Calculated properties

| compound | symmetry | system | method | remark | highest optical phonon frequency at Γ [cm^-1] |
|---|---|---|---|---|---|
| tetragonal InLiO2 | - | -2% uniaxial strain along [001] | DFT-PBE | without LO-TO splitting | 514 |
| Ba2GeVS6 | No. 164 | - | PET-OMat-S (machine-learned potential) | without LO-TO splitting | 333 |
| Ca2Sr2As2O | No. 44 | on the lattice of Sr2Ca2Sb2O | SevenNet-0 (machine-learned potential) | without LO-TO splitting | 302 |
| RuMnTi2 | No. 123 | - | DFT-PBE | without LO-TO splitting | 336 |